Calculated properties

crystal, symmetry, system, theory, remark, integrated spin density summed over all Hf sites [electrons], integrated spin density summed over all La sites [electrons], integrated spin density summed over all N sites [electrons], integrated spin density summed over all O sites [electrons]
monoclinic HfO2, P21/c, "La on Hf's site next to N on O's site, charge -1, spin 1/2, on the O site with 4 Hf at a mean 2.20 Å, about C1 symmetry", PBEsol on HSE06 geometries, this charge is never the stable one, 0.00, 0.06, 0.70, 0.24